{"formula": "Cu2CdSnSe2S2", "sg": "C2", "case": "nickel replacing copper (Ni_Cu)", "xc": "r2SCAN, against HSE06's band edges", "defect's donor level, below the conduction-band bottom [eV]": 0.22, "defect's deepest level, from the nearer band edge [eV]": 0.22, "defect's classical barrier to capture [eV]": 0.64, "peak energy of the acceptor's emission [eV]": 0.53}
{"formula": "Sr4Sb2O", "sg": "I4mm", "case": "interstitial H", "xc": "r2SCAN, against HSE06's band edges", "defect's donor level, below the conduction-band bottom [eV]": 0.97, "defect's acceptor level, above the valence-band top [eV]": 0.60, "defect's deepest level, from the nearer band edge [eV]": 0.60, "formation energy of interstitial H⁺ at the valence-band top [eV]": 0.79}
{"formula": "Cu2ZnSiTeSe3", "sg": "Cm", "case": "nickel replacing copper (Ni_Cu)", "xc": "r2SCAN, against HSE06's band edges", "defect's donor level, below the conduction-band bottom [eV]": 0.92, "defect's deepest level, from the nearer band edge [eV]": 0.41, "defect's acceptor level, above the valence-band top [eV]": 1.31, "defect's classical barrier to capture [eV]": 1.40, "peak energy of the acceptor's emission [eV]": 0.81}
{"formula": "ordered Ga0.2Al0.8N", "sg": "I-4", "case": "sodium in an interstitial position (Na_i)", "xc": "r2SCAN, against HSE06's band edges", "defect's donor level, below the conduction-band bottom [eV]": 0.12, "defect's acceptor level, above the valence-band top [eV]": 4.53, "defect's deepest level, from the nearer band edge [eV]": 0.12}